Simulation summary

When SnPN$_3$ (space group Amm2) is calculated with r2SCAN, the V/N is 13.7 Å^3/atom.
When ZrSnO4 (space group P-3m1) (-1.5% biaxial strain in the (0001) plane) is calculated with LDA, the elastic strain energy is 8.123 meV per atom and the average in-plane stress (tensile positive) is -6.813 GPa.
When HgBa$_2$CoO$_4$ (space group P4/mmm) is calculated with PET-OMat-S (machine-learned potential), the V/N is 19.3 Å^3/atom.
When RuV$_2$WO$_{10}$ (space group Pmn2$_1$) (ε$_{biax}$ = +3% in the (001) plane, all other strains zero) is calculated with r2SCAN, the avg. NN distance r$_{NN}$ is 1.755 Å, the shortest Ru–X distance (X in the first shell) is 1.747 Å and the longest Ru bond length in the first coordination shell is 1.858 Å.
We ran PBEsol on La$_2$TaNbN$_4$ (space group P$\bar{6}$m2) (remark: doubtful: it includes the strain energy of another functional's geometry) and found that its ΔH$_f$ is -1.35 eV atom⁻¹.
We ran PET-OMat-S (machine-learned potential) on Sr$_2$CdFeO$_4$ (space group I4/mmm) and found that its bulk modulus is 83 GPa.
We ran MACE-MPA-0 (machine-learned potential) on CoAgSn$_2$ (space group Pmn2$_1$) and found that its bulk modulus is 66 GPa.
When L12 Fe$_3$Pt (space group Pm$\bar{3}$m) is calculated with r2SCAN (remark: doubtful: it includes the strain energy of another functional's geometry), the ΔH$_f$ is -0.16 eV atom⁻¹.
We ran RPBE on MnNiP (space group P$\bar{6}$2m) and found that its magnetization M is 0.74 μ_B/atom.
We ran rev-vdW-DF2 on ordered GeS$_{0.25}$Se$_{0.75}$ (space group Pm) (-1% [001] uniaxial strain) and found that its longest Se bond length in the first coordination shell is 2.603 Å and its mean ε$_{trans}$ is 0.170 %.
When Cd$_2$GeSiO$_6$ (space group R3) is calculated with MACE-MPA-0 (machine-learned potential), the bulk modulus is 152 GPa.
We ran SevenNet-0+D3(BJ) (machine-learned potential) on MgHf2O5 (space group Cmcm) and found that its Voigt–Reuss–Hill shear modulus is 59.16 GPa, its polycrystalline Young's modulus (Hill) is 156.2 GPa, its VRH Poisson's ratio is 0.320, its v$_L$ (polycrystal) is 5.567 km s⁻¹, its transverse sound velocity v$_t$ of the polycrystalline aggregate is 2.863 km s⁻¹ and its θ$_D$ from elastic constants is 403.2 K.
We ran r2SCAN on Pt$_2$HgTe$_3$ (space group P$\bar{3}$m1) ((0001) in-plane biaxial strain of -2%) and found that its near-Fermi-level density of states (DOS, window half-width ≈ 0.4 eV) is 0.218 states/eV per atom, its elastic strain energy is 7.396 meV per atom and its average in-plane stress (tensile positive) is -2.301 GPa.
When ReMoO5 (space group Cc) (at 4 GPa) is calculated with LDA (remark: doubtful: the average over energy may be far from the value at the Fermi level itself, and can even change the other way), the near-Fermi-level density of states (DOS, window half-width ≈ 0.4 eV) is 0.366 states/eV per atom.
When PbCaFeTaO6 (space group F-43m) is calculated with PBE (remark: doubtful), the V/N is 12.0 Å^3/atom.
We ran PBE+U on Li$_2$TmNiO$_4$ (space group P3$_1$21) and found that its a-axis lattice constant is 5.149 Å and its c-axis length is 12.14 Å.
When TiNb3Al2C2 (space group P3m1) (+1.2% biaxial strain in the (0001) plane) is calculated with PET-MAD-S 1.6 (machine-learned potential), the elastic strain energy is 3.792 meV per atom and the average in-plane stress (tensile positive) is 3.506 GPa.
We ran PET-MAD-S 1.6+D3(BJ) (machine-learned potential) on Ga$_8$Te$_2$Se$_5$S (space group P3m1) and found that its V/N is 25.4 Å^3/atom.
When Hf$_2$MoRu$_3$Si$_3$ (space group Amm2) is calculated with PBEsol, the V/N is 14.8 Å^3/atom.
We ran PBE on RuNi2Ga (space group Fm-3m) (at 8 GPa) and found that its a-axis lattice constant is 5.783 Å, its mass density is 9.896 g/cm³, its avg. NN distance r$_{NN}$ is 2.504 Å, its shortest Ga–X distance (X in the first shell) is 2.504 Å, its longest Ga bond length in the first coordination shell is 2.504 Å and its dilatation ΔV/V is -3.811 %.
We ran r2SCAN on RuCu$_9$Al$_2$ (space group P$\bar{3}$m1) (pressurized to 5 GPa) and found that its dilatation ΔV/V is -2.794 %.
We ran PBE on Ta4MnS8 (space group P63/mmc) (+1.2% biaxial strain in the (0001) plane) and found that its a-axis lattice constant is 6.764 Å, its c-axis length is 12.42 Å, its mass density is 6.987 g/cm³, its avg. NN distance r$_{NN}$ is 2.488 Å, its shortest S–X distance (X in the first shell) is 2.464 Å and its longest S bond length in the first coordination shell is 2.514 Å.
When Ba$_2$AgSb (space group Fm$\bar{3}$m) ((001) in-plane biaxial strain of +3%) is calculated with PBE+D3 (remark: doubtful), the elastic strain energy is 14.07 meV per atom and the average in-plane stress (tensile positive) is 2.189 GPa.
We ran LDA on a sheet of BP and found that its lowest zone-centre optic mode frequency (negative when imaginary) is 304.6 1/cm.
When TaVSe$_5$ (space group I4mm) (pressurized to 3 GPa) is calculated with PBEsol, the near-Fermi-level density of states (DOS, window half-width ≈ 0.2 eV) is 0.619 states/eV per atom.
When ordered In$_{1.5}$Ga$_{0.5}$O$_3$ (space group R3) (+3.38% shear deformation between [0001] and [11$\bar{2}$0]) is calculated with PBE+D3(BJ), the average electron effective mass is 0.15 m_e.
We ran r2SCAN on cubic aluminum phosphide and found that its V/N is 20.6 Å^3/atom.
We ran r2SCAN on LaY$_5$Al$_2$O$_{12}$ (space group Cm) (+2.25% shear deformation between [001] and [010]) and found that its average electron effective mass is 0.57 m_e.
We ran r2SCAN on In$_3$AlGa$_2$P$_6$ (space group P31m) and found that its transverse sound velocity v$_t$ of the polycrystalline aggregate is 3.156 km s⁻¹ and its θ$_D$ from elastic constants is 367.6 K.
We ran HSE06@PBE on Zn$_2$PI (space group P3m1) and found that its computed bandgap is 1.77 eV.
We ran PBEsol on ZnSiP$_2$ (zinc silicon phosphide) (space group P3m1) and found that its V/N is 19.2 Å^3/atom.
When ZrNb$_7$N$_8$ (space group P2/m) is calculated with WC, the V/N is 10.8 Å^3/atom.